Calculated properties

When Ga-vacancy defect near the interface of a pseudomorphically strained In0.5Ga0.5As epilayer on InP(001) (depth 5.2 Å in In0.5Ga0.5As from interface 1, 4 As nearest neighbours) is calculated with hybrid DFT (HSE06) (remark: one site in one model; the defect moves or rebonds away from this site; this method missed its lab check), the isotropic In-115 hyperfine coupling of the atom with the most spin (charge state +2) is 700.3 MHz.
We ran r2SCAN+rVV10 on the ligand transfer O* + SOBr2 → O-SOBr* + Br*, which hands Br to a top In atom (originally bonded to 5 O) on In2O3 (bixbyite), (111) surface, no adsorbates (cell area 1.78 nm²) and found that its Bader charge of the reacting In atom at the transition state is 1.91 e, its Bader charge of the reacting O atom at the transition state is -1.14 e, its Bader charge of the reacting S atom at the transition state is 1.67 e and its Bader charge of the reacting Br atom at the transition state is -0.34 e.
When the point defect Sn_Mg in B1 magnesia (charge +1, spin 1/2, about Oh symmetry, nucleus: Mg with 6 O at 2.09 to 2.11 Å, 5.96 Å from the atom with the most spin, mean of 12 alike) is calculated with PBEsol on HSE06 geometries (remark: this charge is never the stable one), the quadrupole coupling eQVzz/h of ²⁵Mg is 0.18 MHz and the net spin on the atom (in its Voronoi cell) is 0.001 electrons.
When an O atom (bonded to 4 In; 3.67 Å from the defect) at interstitial H (charge -1; as H on metal; nearest metals In at 1.7 Å, In at 1.8 Å, In at 2.7 Å, Zn at 3.4 Å and Zn at 3.6 Å) in In-Zn-O in the amorphous phase (In:Zn at. ratio 5:1) is calculated with LAK on r2SCAN geometries (remark: such values missed their lab check; a learned potential made the glass; usually not the lowest form at this charge), the quadrupole coupling C_Q of ¹⁷O is -2.01 MHz.
When the reaction SiH3Cl* → SiH2Cl* + H* on Si-terminated tetragonal MoSi2(112) precovered with 6.5 Br per nm² (1.24 nm² cell) is calculated with harmonic transition-state theory on r2SCAN+rVV10//rev-vdW-DF2 (remark: the same calculation in rev-vdW-DF2 missed its lab check on clean surfaces' barriers; the surface itself rearranges; the layer has a lower arrangement that the search missed; the barrier may be too high, as the path starts above the reactants' lowest state; the layer rearranges into a higher form than its reference, and a lower one may exist), the log10 of the forward rate constant in s⁻¹ (200 °C) is 2.0, the log10 of the forward rate constant in s⁻¹ (300 °C) is 3.7 and the log10 of the forward rate constant in s⁻¹ (400 °C) is 4.9.
We ran DD-PBE0 on HSE06 geometries on the point defect Mo_C in cubic diamond (carbon) (charge +1, spin 1/2, about C2v symmetry, nucleus: C with 4 C at 1.50 to 1.56 Å, 2.57 Å from the atom with the most spin, mean of 4 alike) and found that its isotropic ¹³C hyperfine coupling a is 28.8 MHz, its axial ¹³C hyperfine coupling b (A∥ = a + 2b) is 2.49 MHz and its net spin on the atom (in its Voronoi cell) is 0.018 electrons.
We ran optB88-vdW//rev-vdW-DF2 on the reaction AlH(Cp)* → AlH* + (Cp)* on Al-terminated Ni2Al3(10-11) (remark: the same calculation in rev-vdW-DF2 missed its lab check) and found that its activation barrier from the adsorbed reactant is 0.35 eV.
When Si on Hf's site next to Sn on Hf's site in monoclinic HfO2 (P21/c) (charge +1, spin 1/2, about C1 symmetry, nucleus: O with 1 O at 2.14 Å and 3 Hf at 2.14 to 2.18 Å, with the most spin) is calculated with hybrid DFT (HSE06), the net p spin on the atom (in its PAW sphere) is 0.518 electrons.
We ran r2SCAN on HSE06 geometries on the F_O-Y_Zr complex in HZO (No. 7) (polar orthorhombic phase, Hf and Zr in alternate (001) planes, charge +1, spin 1/2, on the O site with 1 Hf and 2 Zr at a mean 2.11 Å, about C1 symmetry, nucleus: Hf with 7 O at 2.09 to 2.24 Å, 2.12 Å from the atom with the most spin) (remark: a lower, rearranged state exists; the isotropic part lacks core polarization) and found that its isotropic ¹⁷⁷Hf hyperfine coupling a is -18.1 MHz and its axial ¹⁷⁷Hf hyperfine coupling b (A∥ = a + 2b) is -0.56 MHz.
When an O atom (neighbours Ga at 1.87 Å (which has 5 O), Ga at 1.89 Å (5 O), In at 2.14 Å (6 O); 2.59 Å from the defect) at an O vacancy holding one H (charge -1; as H on metal; the missing O was bonded to 2 Ga; nearest metals Ga at 1.9 Å, Ga at 2.3 Å, Zn at 2.6 Å, Ga at 2.9 Å and Zn at 3.0 Å) in amorphous In-Ga-Zn oxide (In:Ga:Zn = 1:4:1) is calculated with HSE06 on r2SCAN geometries (remark: such values missed their lab check; a learned potential made the glass; metals trap two of the electrons, and in HSE06 such forms are almost never as stable as charge +1), the quadrupole coupling C_Q of ¹⁷O is 4.08 MHz and the field-gradient asymmetry η is 0.59.
We ran DFT (PBEsol) on nickel grain-boundary diffusion along the CSL Σ5 (210)[001] symmetric tilt boundary in face-centred cubic rhodium (remark: the same calculation in r2SCAN missed its lab check) and found that its migration barrier of the pair of substitutional Ni and a vacancy on Rh sites (along [001]) is 1.38 eV, its migration barrier of the pair of substitutional Ni and a vacancy on Rh sites (along [1-20]) is 1.68 eV, its migration barrier of the Ni interstitial or interstitialcy (along [001]) is 1.41 eV and its migration barrier of the Ni interstitial or interstitialcy (along [1-20]) is 2.08 eV.
When oxygen vacancy near the interface of silicon (001) with HfSiO4 (in amorphous HfSiO4, 2.7 Å from interface 1 (HfSiO4 on the top Si(001) surface), site bonded to 2 Hf and 1 Si) is calculated with hybrid DFT (HSE06) (remark: one site in one model; includes a wider rearrangement of the stack; not converged with the cell's size; a lower structure may be missing; this method missed its lab check), the transition level above valence band of Si (+2/0) is 0.77 eV, the transition level below conduction band of Si (+2/0) is 0.35 eV, the transition level above valence band of amorphous HfSiO4 (+2/0) is 3.60 eV and the transition level below conduction band of amorphous HfSiO4 (+2/0) is 2.30 eV.
When NH2 on the clean zb-ZnS(110) surface (0.82 intact molecules per nm²) is calculated with r2SCAN+rVV10, the net Bader charge on the adsorbate is -0.01 e, the vacuum level shift on adsorption is -0.46 eV and the magnitude of the adsorbate's Hirshfeld spin moment is 0.83 μB.
We ran scalar-relativistic CCSD(T) on a two-atom system of uncharged Lu and Hg in free space (most stable electronic state found, E = 0 for the dissociated atoms) (remark: not checked against measurements) and found that its interaction energy (0.9 Å apart) is 502.1 eV, its interaction energy (1 Å apart) is 307.7 eV, its interaction energy (1.1 Å apart) is 194.0 eV, its interaction energy (1.2 Å apart) is 125.2 eV, its interaction energy (1.3 Å apart) is 82.26 eV and its interaction energy (1.4 Å apart) is 54.86 eV.
When H2O* → OH* + H* on Mo(110) precovered with 1.7 C6H6/nm² (A = 1.75 nm²) is calculated with rev-vdW-DF2 (remark: this method missed its lab check on clean surfaces' barriers; the clean surface's cell may differ in width), the energy of the transition state less that on the clean surface, both relative to the gas is 0.09 eV.
We ran DFT (r2SCAN) on cubic niobium metal (No. 229) (under uniaxial tension along [111], all other stress components relaxed) and found that its transverse strain (along [1-10], at 10% tensile strain) is -3.9 %, its transverse strain (along [1-10], at 12.5% tensile strain) is -4.5 %, its transverse strain (along [1-10], at 15% tensile strain) is -5.0 %, its transverse strain (along [1-10], at 17.5% tensile strain) is -5.5 %, its transverse strain (along [1-10], at 20% tensile strain) is -6.0 % and its transverse strain (along [1-10], at 22.5% tensile strain) is -6.4 %.